DFT results

* Si dangling bond (backed by three Si) near the interface of SiO2 on Si(001) under 1.5% biaxial compression, 0.9 Å from interface 2 into Si, Fermi energy at the Si VBM, chemical potential from H$_{2}$ molecules: HSE (remark: one site in one model; not checked against measurements) ΔE$_{f}$ (q = +1) from the H-terminated site 1.32 eV, ΔE$_{f}$ (q = 0) from the H-terminated site 1.10 eV, ΔE$_{f}$ (q = -1) from the H-terminated site 1.90 eV